DFT results

1. Rb₂VCl₄ (Cmcm, No. 63): r²SCAN+rVV10 net magnetic moment 0.0 μB/atom
2. B2 AuZn (Pm3̄m, No. 221): PBE net magnetic moment 0.0 μB/atom
3. Na₂ZnAs (Cmcm, No. 63): PBE net magnetic moment 0.0 μB/atom
4. Zr₃Ta₅V₁₆ (P4̄3m, No. 215): r2SCAN (remark: the magnetic order is undecided) net magnetic moment 0.2 μB/atom
5. L12 Pt₃Al: PBE net magnetic moment 0.0 μB/atom
6. Ni₂RhB (Cmcm, No. 63): r2SCAN (remark: the magnetic order is undecided) net magnetic moment 0.1 μB/atom
7. MnPdAs (P2₁/m, No. 11): r2SCAN net magnetic moment 0.0 μB/atom
8. V₃NiPt₂ (P4/mmm, No. 123): r2SCAN net magnetic moment 0.0 μB/atom